Simulation summary

| compound | system | theory | remark | result |
|---|---|---|---|---|
| Al₀.₀₆₂₅Ga₀.₉₃₇₅N/Al₀.₅Ga₀.₅N heterojunction, strained to GaN (0001) | - | HSE06+SOC | - | CBO (Al₀.₅Ga₀.₅N relative to Al₀.₀₆₂₅Ga₀.₉₃₇₅N) 0.491 eV; calculated Eg(Al₀.₀₆₂₅Ga₀.₉₃₇₅N) 3.346 eV; calculated Eg(Al₀.₅Ga₀.₅N) 4.121 eV |
| In0.3125Al0.3125Ga0.375As/InP on InP(110) | - | HSE06+SOC | - | CBO (InP relative to In₀.₃₁₂₅Al₀.₃₁₂₅Ga₀.₃₇₅As) -0.006 eV; VBO (In₀.₃₁₂₅Al₀.₃₁₂₅Ga₀.₃₇₅As relative to InP) 0.353 eV; calculated Eg(In₀.₃₁₂₅Al₀.₃₁₂₅Ga₀.₃₇₅As) 1.038 eV; calculated Eg(InP) 1.384 eV |
| rhombohedral Pd₂₀Te₇(11-20)/trigonal La₂O₃(0001) | - | r²SCAN+rVV10 | - | shortest interfacial contact distance 2.18 angstrom; interface dipole 1.07 eV |
| RhSi on H-terminated diamond(111) | - | r²SCAN with HSE06 band edges | this method failed its lab check | electron injection barrier 4.71 eV; hole injection barrier 0.59 eV |
| interface between amorphous Y₀.₆Hf₀.₄O₁.₄₆N₀.₁₆ and 1L-WS₂ | - | dielectric-dependent PBE0 | a learned potential made the glass; this method failed its lab check | calculated insulator band gap 5.151 eV |
| Mo₀.₂₅W₀.₇₅Se₂/MoSeS vdW heterojunction | - | r²SCAN+rVV10 | - | interlayer binding energy 17.49 meV Å⁻²; vertical distance between the layers 3.464 angstrom; interface dipole -0.067 eV |
| ZrZn on top of Ge(001) | - | r²SCAN with HSE06 band edges | this method failed its lab check | electron injection barrier 0.51 eV; hole injection barrier 0.14 eV |
| tetragonal BaZrN₂(001) deposited on tetragonal LaCuOSe(102) | - | r²SCAN+rVV10 with HSE06 band edges | - | VBO (BaZrN₂ relative to LaCuOSe) 0.29 eV; CBO (BaZrN₂ relative to LaCuOSe) -0.35 eV |
| Cu3Au(111) on SiC(110) (zinc blende structure) | - | r²SCAN+rVV10 with HSE06 band edges | - | electron injection barrier 0.73 eV |
| orthorhombic LaYO₃(100)/orthorhombic PbBi₂S₄(001) | - | r²SCAN+rVV10 | - | interface separation energy 0.97 J/m2; shortest interfacial contact distance 2.29 angstrom; interface dipole -1.30 eV |
| Fm-3m SrF2(111) on monolayer InSe | - | r²SCAN+rVV10 | an idealized interface; this method failed its lab check | clamped-ion interfacial 1/C 7.5 m²/F; clamped-ion EOT penalty 2.6 angstrom |
| PdS2 on MoSTe | - | r²SCAN+rVV10 | - | interlayer binding energy 16.95 meV Å⁻²; vertical distance between the layers 3.492 angstrom; interface dipole 0.073 eV |
| tetragonal AlInAs₂(100) [zincblende (110)] deposited on tetragonal InGaAs₂(100) [zincblende (110)] | - | r²SCAN+rVV10 with HSE06 band edges | not checked against measurements | VBO (AlInAs₂ relative to InGaAs₂) -0.30 eV; CBO (AlInAs₂ relative to InGaAs₂) 0.54 eV |
| H in an interstitial site at the interface between NiGe(010) and the Ge(001) substrate | 1.55×10¹⁴ cm⁻² | HSE06 | another sort of site lies lower; an idealized interface; the same calculation in r2SCAN failed its lab check | barrier height for electrons (ΦB,n) 0.59 eV; φB,p 0.16 eV |
| orthorhombic BaCeO₃(001) deposited on trigonal Te(10-10) | - | r²SCAN+rVV10 with HSE06 band edges | - | VBO (BaCeO₃ relative to Te) -2.40 eV; CBO (BaCeO₃ relative to Te) 1.08 eV |
| orthorhombic BaCO₃(001) deposited on cubic BP(111)B | - | r²SCAN+rVV10 with HSE06 band edges | - | VBO (BaCO₃ relative to BP) -3.62 eV; CBO (BaCO₃ relative to BP) 0.69 eV |